Calculated properties

Compound	Functional	Remark	log10(k′/s⁻¹), with k′ the pseudo-first-order rate constant at 100 Pa co-reactant and 200 °C	log10(k′/s⁻¹), with k′ the pseudo-first-order rate constant at 100 Pa co-reactant and 300 °C	log10(k′/s⁻¹), with k′ the pseudo-first-order rate constant at 100 Pa co-reactant and 400 °C
gas-phase reaction La(OtBu)3 + NH3 → La(NH2)(OtBu)2 + tBuOH	transition-state theory on PBE0-D3(BJ)	not checked against measurements; the saddle lies below the separated products; the reactants first form a complex; the barrier from the reactants' complex may be much higher	-0.7	1.1	2.4
the gas-phase reaction TaMe5 + H2S → TaMe4(SH) + CH4	transition-state theory on ωB97M-V//PBE0-D3(BJ)	not checked against measurements; the barrier from the reactants' complex may be much higher	-2.2	-1.5	-1.0